Calculated properties

WZ AlN(0001) between (0001)-oriented ruthenium plates with no voltage across them, 8 cation planes thick, hcp Ru strained to fit the film, abrupt single-domain model, with 1/3 H added for each outermost cation at its top interface, polarized away from the top interface, at the interface that the polarization points away from | r2SCAN+rVV10 (remark: not checked against measurements) | 2D density of Al(film)···Ru(electrode) close contacts: 12.0 per nm² | min. contact length (film Al to electrode Ru): 2.85 Å | ⟨d⟩ of Al(film)–Ru(electrode) contacts: 2.86 Å
WZ Al0.67Sc0.33N(0001) between (0001)-oriented ruthenium plates with no voltage across them, 8 cation planes thick, ordered alloy with zigzag chains of the rarer cation, hcp Ru strained to fit the film, abrupt single-domain model, with 1/3 N added for each outermost cation at its top interface, polarized away from the top interface, at the interface that the polarization points toward | r2SCAN+rVV10 (remark: not checked against measurements) | 2D density of Al(film)···Ru(electrode) close contacts: 15.7 per nm² | min. contact length (film Al to electrode Ru): 2.61 Å | ⟨d⟩ of Al(film)–Ru(electrode) contacts: 2.87 Å | 2D density of Sc(film)···Ru(electrode) close contacts: 14.5 per nm² | min. contact length (film Sc to electrode Ru): 2.76 Å | ⟨d⟩ of Sc(film)–Ru(electrode) contacts: 3.25 Å